Calculated properties

Compound; Symmetry; Functional; ¹²¹Sb quadrupole coupling constant [mm/s]
trigonal Ca3Fe3SbSi2O14; P321; r2SCAN+rVV10; 1.61
trigonal Li3HoSb2; P-3m1; r²SCAN; 0.24
Li4Co3Sb5O16; Cm; r2SCAN+rVV10; 15.78
tetragonal PrAuSb2; P4/nmm; r²SCAN; 15.96
langasite-type Sr3Fe3SbSi2O14; -; r2SCAN+rVV10; 1.31